{"compound": "Au3Cu", "space_group": "Pm-3m", "method": "r²SCAN", "remark": "without LO-TO splitting", "highest Γ-point phonon frequency [cm-1]": 157}
{"compound": "ordered Ga₀.₅Al₀.₅Sb", "space_group": "R3m", "method": "PET-OMat-S (machine-learned potential)", "mean atomic volume [Å3/atom]": 30.1}
{"compound": "NbReSe₂Te₂", "space_group": "P2/m", "method": "rev-vdW-DF2", "mean atomic volume [Å3/atom]": 22.8}
{"compound": "Ti3Ni3Al2", "space_group": "Pm", "system": "+1% uniaxial strain along [001]", "method": "GGA-PBE", "N(E) within ~0.2 eV of EF [states/eV per atom]": 0.882}
{"compound": "Sn₂CSi₂", "space_group": "R3m", "method": "r²SCAN", "ΔHf [eV per atom]": 0.66}
{"compound": "Se", "space_group": "P3₁21", "system": "+2.4% biaxial strain in the (0001) plane", "method": "PET-OMat-S+D3(BJ) (machine-learned potential)", "lowest optical phonon frequency at Γ (imaginary shown as negative) [cm-1]": 110.3}
{"compound": "Ga4Sb3P", "space_group": "P-43m", "method": "r2SCAN+SOC", "computed bandgap [eV]": 0.00}
{"compound": "RuIr2TaO8", "space_group": "Cmm2", "method": "GGA-PBEsol", "volumetric mass density [g/cm^3]": 10.09, "avg. NN distance rNN [angstrom]": 1.974, "a [angstrom]": 6.436, "lattice parameter b [angstrom]": 6.556, "c [angstrom]": 6.196, "mean distance d_avg of the 6 nearest atoms from the Ta site [angstrom]": 1.987}